When monoclinic GaAl3N4 (space group C2/m) is calculated with GGA-PBEsol, the shortest center-to-vertex distance in the Ga coordination polyhedron is 1.921 angstrom and the distance from Ga to its farthest first-shell neighbor is 1.925 angstrom.
We ran GGA-PBEsol on Sr2Ga3Al5 (space group P2) and found that its shortest center-to-vertex distance in the Ga coordination polyhedron is 2.522 angstrom and its distance from Ga to its farthest first-shell neighbor is 2.670 angstrom.
When LiGaW2O8 (space group P2/c) is calculated with GGA-PBEsol, the shortest center-to-vertex distance in the Ga coordination polyhedron is 1.922 angstrom and the distance from Ga to its farthest first-shell neighbor is 2.090 angstrom.
We ran GGA-PBE on NaGaSi2O6 clinopyroxene and found that its shortest center-to-vertex distance in the Ga coordination polyhedron is 1.943 angstrom and its distance from Ga to its farthest first-shell neighbor is 2.119 angstrom.
When monoclinic InGa3N4 (space group Pm) is calculated with GGA-PBE, the shortest center-to-vertex distance in the Ga coordination polyhedron is 1.925 angstrom and the distance from Ga to its farthest first-shell neighbor is 2.018 angstrom.
When Ga2AlPAs2 (space group Cm) is calculated with GGA-PBEsol, the shortest center-to-vertex distance in the Ga coordination polyhedron is 2.358 angstrom and the distance from Ga to its farthest first-shell neighbor is 2.453 angstrom.
We ran GGA-PBE on monoclinic In2GaN3 (space group Cm) and found that its shortest center-to-vertex distance in the Ga coordination polyhedron is 1.966 angstrom and its distance from Ga to its farthest first-shell neighbor is 2.040 angstrom.
We ran r²SCAN on monoclinic In4Ga2P3As3 (space group Cm) and found that its shortest center-to-vertex distance in the Ga coordination polyhedron is 2.376 angstrom and its distance from Ga to its farthest first-shell neighbor is 2.482 angstrom.
When orthorhombic TiNbGa2 (space group Pmmm) (biaxially strained by -2.25% in the (001) plane) is calculated with DFT-LDA (remark: doubtful), the shortest center-to-vertex distance in the Ga coordination polyhedron is 2.723 angstrom.
We ran GGA-PBE on monoclinic GaAl2BAs4 (space group Cm) and found that its shortest center-to-vertex distance in the Ga coordination polyhedron is 2.408 angstrom and its distance from Ga to its farthest first-shell neighbor is 2.540 angstrom.
When monoclinic Ga3AlO6 (space group Cm) is calculated with GGA-PBEsol, the shortest center-to-vertex distance in the Ga coordination polyhedron is 1.834 angstrom and the distance from Ga to its farthest first-shell neighbor is 2.068 angstrom.
When monoclinic YInGa2O6 (space group Cm) is calculated with GGA-PBE, the shortest center-to-vertex distance in the Ga coordination polyhedron is 1.856 angstrom and the distance from Ga to its farthest first-shell neighbor is 2.181 angstrom.
We ran r²SCAN on monoclinic Au2InGaO4 (space group C2/m) and found that its shortest center-to-vertex distance in the Ga coordination polyhedron is 1.986 angstrom and its distance from Ga to its farthest first-shell neighbor is 2.039 angstrom.
When monoclinic In3GaTeSe3 (space group Pm) is calculated with r²SCAN+D3(BJ), the shortest center-to-vertex distance in the Ga coordination polyhedron is 2.483 angstrom and the distance from Ga to its farthest first-shell neighbor is 2.630 angstrom.
When GaAlO3 (space group Cm) is calculated with GGA-PBEsol, the shortest center-to-vertex distance in the Ga coordination polyhedron is 1.819 angstrom and the distance from Ga to its farthest first-shell neighbor is 2.082 angstrom.